DFT results

Task: estimate the r²SCAN result for Co₂ZnSi in P4/mmm, tetragonal.
Answer: largest atomic moment 0.62 μB, magnetisation 0.00 T, size of the spin polarisation at Fermi level 0.00 % and lead of parallel spins over the best other order -12.9 meV per magnetic atom

Task: estimate the r²SCAN result for Zr5AgIn2 in I4/mcm.
Answer: largest atomic moment 0.52 μB, magnetisation 0.23 T, size of the spin polarisation at Fermi level 23 % and lead of parallel spins over the best other order 5 meV per magnetic atom